Relaxed structures from a DFT study of the step MoO2Cl* → MoO2* + Cl* (earlier: MoO2Cl2 dissociates at its bond to Cl) on bare anatase TiO2(101)

They can include metastable forms, forms that only their symmetry keeps from distorting, and reference structures, such as a clean host or a free molecule. Many lattices were held, and may come from another functional. Learned potentials proposed many of the starting structures, and made any amorphous part.

A slab (2 Cl, 1 Mo, 98 O and 48 Ti atoms), relaxed in r2SCAN+rVV10 with the first 36 atoms held:
149
Lattice="11.3252 0 0 0 10.2475 0 0 0 26" pbc="T T F"
O 3.773 1.525 4.75
O 7.548 1.525 4.75
O 11.323 1.525 4.75
O 1.886 6.649 4.75
O 5.661 6.649 4.75
O 9.436 6.649 4.75
O 1.886 3.627 5.41
O 5.661 3.627 5.41
O 9.436 3.627 5.41
O 3.773 8.751 5.41
O 7.548 8.751 5.41
O 11.323 8.751 5.41
Ti 3.774 3.12 5.628
Ti 7.549 3.12 5.628
Ti 11.324 3.12 5.628
Ti 1.886 8.243 5.628
Ti 5.661 8.243 5.628
Ti 9.436 8.243 5.628
Ti 3.773 0.345 6.158
Ti 7.548 0.345 6.158
Ti 11.323 0.345 6.158
O 3.773 5.083 6.152
O 7.548 5.083 6.152
O 11.324 5.083 6.152
Ti 1.885 5.469 6.158
Ti 5.66 5.469 6.158
Ti 9.435 5.469 6.158
O 1.886 10.207 6.152
O 5.661 10.207 6.152
O 9.436 10.207 6.152
O 3.774 2.171 7.128
O 7.549 2.171 7.128
O 11.324 2.171 7.128
O 1.886 7.295 7.128
O 5.661 7.295 7.128
O 9.436 7.295 7.128
O 1.887 5.046 8.204
O 5.661 5.048 8.197
O 9.435 5.048 8.2
O 3.773 10.16 8.221
O 7.549 10.163 8.205
O 11.324 10.157 8.219
Ti 1.891 6.793 9.038
Ti 3.779 1.644 9.064
Ti 7.546 1.673 9.07
Ti 11.319 1.663 9.054
O 1.884 2.062 9.125
O 5.661 2.069 9.123
O 9.439 2.068 9.125
Ti 5.659 6.805 9.066
Ti 9.433 6.805 9.066
O 0.002 7.205 9.119
O 3.769 7.202 9.127
O 7.549 7.205 9.117
O 3.773 3.569 9.675
O 7.55 3.568 9.687
O 11.323 3.564 9.676
Ti 5.653 3.953 9.738
Ti 9.439 3.954 9.741
O 1.884 8.689 9.721
O 5.66 8.69 9.718
O 9.439 8.69 9.715
Ti 1.891 3.916 9.766
Ti 0.005 9.057 9.784
Ti 3.769 9.065 9.814
Ti 7.548 9.08 9.755
O 0.005 0.616 10.606
O 3.767 0.623 10.61
O 7.548 0.618 10.592
O 1.876 5.749 10.584
O 5.657 5.751 10.584
O 9.447 5.754 10.589
O 1.887 3.547 11.715
O 5.641 3.564 11.694
O 9.456 3.566 11.698
O 7.559 8.674 11.728
O 3.764 8.672 11.764
O 11.323 8.661 11.781
Ti 11.312 0.227 12.513
Ti 1.896 5.381 12.459
Ti 5.66 5.368 12.543
Ti 9.433 5.37 12.546
Ti 3.783 0.185 12.568
Ti 7.541 0.222 12.563
O 1.882 0.607 12.638
O 5.656 0.601 12.618
O 9.441 0.603 12.616
O 0.001 5.77 12.63
O 3.766 5.757 12.616
O 7.552 5.762 12.587
O 7.547 2.112 13.123
O 3.774 2.101 13.205
O 11.32 2.097 13.21
Ti 5.653 2.512 13.224
Ti 9.431 2.509 13.223
O 5.661 7.225 13.221
Ti 1.89 2.439 13.308
O 1.88 7.214 13.284
O 9.441 7.219 13.27
Ti 7.544 7.635 13.27
Ti 0.005 7.594 13.373
Ti 3.772 7.598 13.41
O 1.871 4.3 14.023
O 5.677 4.279 14.062
O 9.426 4.278 14.067
O 0.015 9.436 14.131
O 3.761 9.414 14.137
O 7.544 9.406 14.108
O 5.728 2.064 15.167
O 9.344 2.068 15.166
O 7.524 7.179 15.218
O 1.909 2.142 15.289
O 3.817 7.208 15.292
O 11.302 7.28 15.4
Ti 1.981 3.987 15.84
O 3.808 4.315 16.03
O 11.303 4.344 16.045
Ti 11.291 9.146 15.998
Ti 5.662 3.907 16.109
Ti 9.391 3.906 16.092
O 7.539 4.307 16.077
Ti 3.805 9.006 16.143
O 9.427 9.432 16.113
Ti 7.542 9.016 16.164
O 5.67 9.408 16.151
O 1.885 9.503 16.197
Ti 5.677 1.141 16.684
Ti 9.407 1.154 16.688
O 1.904 5.78 16.67
Ti 7.539 6.248 16.731
O 3.815 0.68 16.824
O 11.287 0.715 16.775
O 7.547 0.606 16.945
O 9.402 5.717 16.924
Ti 11.316 6.04 16.873
Ti 1.918 1.02 16.956
O 5.684 5.726 16.968
Ti 3.812 6.242 17.014
O 5.647 2.754 17.53
O 9.437 2.768 17.525
O 1.912 3.05 17.642
O 3.789 7.935 17.63
O 7.569 7.863 17.578
Cl 11.25 8.092 18.188
O 0.349 5.269 18.701
O 3.392 5.365 18.745
Mo 1.89 4.383 18.947
Cl 1.88 0.537 19.142
O 1.883 3.707 20.477

A slab (2 Cl, 1 Mo, 98 O and 48 Ti atoms), relaxed in rev-vdW-DF2 with the first 36 atoms held:
149
Lattice="11.3252 0 0 0 10.2475 0 0 0 26" pbc="T T F"
O 3.773 1.525 4.75
O 7.548 1.525 4.75
O 11.323 1.525 4.75
O 1.886 6.649 4.75
O 5.661 6.649 4.75
O 9.436 6.649 4.75
O 1.886 3.627 5.41
O 5.661 3.627 5.41
O 9.436 3.627 5.41
O 3.773 8.751 5.41
O 7.548 8.751 5.41
O 11.323 8.751 5.41
Ti 3.774 3.12 5.628
Ti 7.549 3.12 5.628
Ti 11.324 3.12 5.628
Ti 1.886 8.243 5.628
Ti 5.661 8.243 5.628
Ti 9.436 8.243 5.628
Ti 3.773 0.345 6.158
Ti 7.548 0.345 6.158
Ti 11.323 0.345 6.158
O 3.773 5.083 6.152
O 7.548 5.083 6.152
O 11.324 5.083 6.152
Ti 1.885 5.469 6.158
Ti 5.66 5.469 6.158
Ti 9.435 5.469 6.158
O 1.886 10.207 6.152
O 5.661 10.207 6.152
O 9.436 10.207 6.152
O 3.774 2.171 7.128
O 7.549 2.171 7.128
O 11.324 2.171 7.128
O 1.886 7.295 7.128
O 5.661 7.295 7.128
O 9.436 7.295 7.128
O 1.886 5.037 8.226
O 5.661 5.041 8.218
O 9.436 5.04 8.22
O -0.001 10.15 8.24
O 3.772 10.151 8.243
O 7.549 10.155 8.226
Ti 3.779 1.636 9.082
Ti 7.546 1.667 9.089
Ti 11.319 1.658 9.072
O 1.884 2.065 9.132
O 5.66 2.07 9.128
O 9.439 2.07 9.129
Ti 1.891 6.786 9.054
Ti 5.66 6.799 9.084
Ti 9.434 6.799 9.084
O 0.003 7.207 9.122
O 3.769 7.205 9.131
O 7.549 7.208 9.121
O 3.773 3.57 9.723
O 7.55 3.568 9.734
O 11.323 3.564 9.724
Ti 1.891 3.92 9.805
Ti 5.654 3.956 9.775
Ti 9.438 3.957 9.777
O 1.884 8.688 9.77
O 5.66 8.69 9.766
O 9.439 8.69 9.763
Ti 0.005 9.06 9.817
Ti 7.548 9.083 9.791
Ti 3.769 9.068 9.854
O 0.005 0.625 10.639
O 3.768 0.633 10.645
O 7.548 0.627 10.627
O 1.877 5.759 10.619
O 5.658 5.76 10.619
O 9.446 5.762 10.623
O 5.642 3.561 11.747
O 1.887 3.549 11.772
O 9.455 3.563 11.752
O 3.764 8.669 11.818
O 7.559 8.671 11.781
O 11.324 8.66 11.833
Ti 1.896 5.379 12.506
Ti 3.782 0.184 12.617
Ti 7.541 0.224 12.616
Ti 11.313 0.229 12.559
Ti 5.66 5.37 12.595
Ti 9.434 5.371 12.599
O 7.553 5.767 12.63
O 1.883 0.615 12.678
O 5.655 0.606 12.661
O 9.442 0.609 12.658
O 0.003 5.779 12.665
O 3.766 5.766 12.656
O 7.547 2.117 13.206
O 3.774 2.107 13.287
O 11.32 2.101 13.291
Ti 5.653 2.523 13.294
Ti 9.433 2.52 13.294
O 5.661 7.229 13.303
Ti 7.545 7.646 13.34
Ti 1.891 2.448 13.387
O 1.881 7.217 13.368
O 9.442 7.222 13.351
Ti 0.007 7.604 13.438
Ti 3.771 7.606 13.487
O 1.87 4.318 14.097
O 5.672 4.293 14.129
O 9.434 4.291 14.135
O 0.02 9.449 14.197
O 3.756 9.427 14.205
O 7.545 9.42 14.173
O 5.73 2.07 15.255
O 9.348 2.073 15.255
O 7.526 7.186 15.306
O 1.908 2.148 15.376
O 3.819 7.21 15.381
O 11.301 7.285 15.486
Ti 1.972 3.993 15.923
O 3.807 4.324 16.116
O 7.54 4.318 16.143
O 11.305 4.35 16.134
Ti 11.296 9.151 16.074
Ti 5.662 3.914 16.196
Ti 9.394 3.914 16.182
Ti 3.805 9.012 16.225
O 5.672 9.418 16.218
O 9.427 9.44 16.184
Ti 7.544 9.023 16.252
O 1.887 9.507 16.28
Ti 5.68 1.151 16.782
Ti 9.408 1.163 16.788
O 1.904 5.795 16.777
Ti 7.542 6.257 16.829
O 3.817 0.69 16.933
O 11.287 0.721 16.89
O 9.402 5.725 17.037
Ti 11.319 6.059 16.976
O 7.548 0.611 17.061
Ti 1.918 1.028 17.071
O 5.688 5.732 17.079
Ti 3.814 6.252 17.121
O 5.651 2.771 17.634
O 9.434 2.784 17.63
O 1.911 3.05 17.747
O 7.569 7.879 17.683
O 3.795 7.954 17.733
Cl 11.245 8.109 18.282
O 0.345 5.279 18.819
O 3.4 5.371 18.86
Mo 1.89 4.385 19.062
Cl 1.882 0.521 19.254
O 1.884 3.697 20.601

A slab (2 Cl, 1 Mo, 98 O and 48 Ti atoms), relaxed in PBEsol with the first 36 atoms held:
149
Lattice="11.3252 0 0 0 10.2475 0 0 0 26" pbc="T T F"
O 3.773 1.525 4.75
O 7.548 1.525 4.75
O 11.323 1.525 4.75
O 1.886 6.649 4.75
O 5.661 6.649 4.75
O 9.436 6.649 4.75
O 1.886 3.627 5.41
O 5.661 3.627 5.41
O 9.436 3.627 5.41
O 3.773 8.751 5.41
O 7.548 8.751 5.41
O 11.323 8.751 5.41
Ti 3.774 3.12 5.628
Ti 7.549 3.12 5.628
Ti 11.324 3.12 5.628
Ti 1.886 8.243 5.628
Ti 5.661 8.243 5.628
Ti 9.436 8.243 5.628
Ti 3.773 0.345 6.158
Ti 7.548 0.345 6.158
Ti 11.323 0.345 6.158
O 3.773 5.083 6.152
O 7.548 5.083 6.152
O 11.324 5.083 6.152
Ti 1.885 5.469 6.158
Ti 5.66 5.469 6.158
Ti 9.435 5.469 6.158
O 1.886 10.207 6.152
O 5.661 10.207 6.152
O 9.436 10.207 6.152
O 3.774 2.171 7.128
O 7.549 2.171 7.128
O 11.324 2.171 7.128
O 1.886 7.295 7.128
O 5.661 7.295 7.128
O 9.436 7.295 7.128
O 1.887 5.056 8.208
O 5.66 5.059 8.199
O 9.437 5.059 8.201
O -0.001 10.167 8.222
O 3.772 10.169 8.224
O 7.549 10.173 8.206
Ti 1.891 6.804 9.04
Ti 3.779 1.655 9.067
Ti 7.546 1.685 9.073
Ti 11.32 1.673 9.057
O 1.884 2.075 9.125
O 5.66 2.082 9.121
O 9.439 2.081 9.123
Ti 5.659 6.817 9.069
Ti 9.434 6.817 9.069
O 0.003 7.219 9.117
O 3.769 7.217 9.124
O 7.549 7.22 9.114
O 3.773 3.579 9.675
O 7.55 3.578 9.685
O 11.324 3.574 9.677
Ti 5.653 3.964 9.734
Ti 9.44 3.965 9.737
O 1.884 8.698 9.725
O 5.66 8.7 9.72
O 9.439 8.7 9.718
Ti 1.891 3.928 9.768
Ti 0.005 9.069 9.784
Ti 3.769 9.078 9.812
Ti 7.547 9.092 9.751
O 0.006 0.627 10.606
O 3.767 0.636 10.61
O 7.548 0.629 10.592
O 1.877 5.76 10.583
O 5.658 5.762 10.583
O 9.447 5.764 10.587
O 1.888 3.566 11.72
O 5.643 3.581 11.693
O 9.456 3.583 11.697
O 7.559 8.69 11.729
O -0.001 8.678 11.784
O 3.765 8.689 11.767
Ti 11.314 0.244 12.516
Ti 1.896 5.399 12.461
Ti 5.661 5.385 12.546
Ti 9.436 5.388 12.55
Ti 3.782 0.201 12.571
Ti 7.542 0.238 12.566
O 1.883 0.626 12.64
O 5.657 0.619 12.617
O 9.442 0.621 12.615
O 0.003 5.791 12.626
O 3.767 5.778 12.613
O 7.554 5.781 12.584
O 7.548 2.126 13.125
O 3.774 2.117 13.206
O 11.322 2.113 13.211
Ti 5.654 2.528 13.217
Ti 9.433 2.526 13.216
O 5.662 7.239 13.227
Ti 1.891 2.459 13.314
O 1.882 7.23 13.287
O 9.443 7.233 13.274
Ti 7.546 7.651 13.265
Ti 0.007 7.614 13.375
Ti 3.772 7.617 13.408
O 1.871 4.321 14.026
O 5.678 4.295 14.06
O 9.43 4.294 14.065
O 3.765 9.432 14.137
O 7.546 9.422 14.106
O 0.015 9.454 14.132
O 5.729 2.087 15.163
O 9.352 2.091 15.162
O 7.528 7.201 15.216
O 1.911 2.167 15.295
O 3.812 7.228 15.293
O 11.309 7.301 15.402
Ti 1.985 4.013 15.847
O 3.815 4.336 16.033
O 11.303 4.364 16.05
Ti 11.291 9.168 16.004
Ti 5.67 3.924 16.109
Ti 9.396 3.925 16.096
O 7.543 4.327 16.076
Ti 3.81 9.025 16.146
O 9.427 9.45 16.117
Ti 7.544 9.034 16.165
O 5.674 9.428 16.153
O 1.89 9.522 16.199
Ti 5.682 1.16 16.674
Ti 9.408 1.173 16.678
O 1.908 5.797 16.679
Ti 7.544 6.268 16.724
O 3.821 0.7 16.826
O 11.287 0.732 16.78
O 7.549 0.626 16.941
Ti 1.924 1.034 16.949
O 9.403 5.738 16.929
Ti 11.315 6.063 16.871
O 5.691 5.745 16.967
Ti 3.823 6.262 17.009
O 5.658 2.771 17.526
O 9.435 2.784 17.523
O 1.913 3.078 17.648
O 7.571 7.881 17.577
O 3.803 7.957 17.629
Cl 11.255 8.118 18.175
O 0.35 5.32 18.701
O 3.402 5.403 18.741
Mo 1.892 4.428 18.931
Cl 1.873 0.569 19.129
O 1.886 3.751 20.466
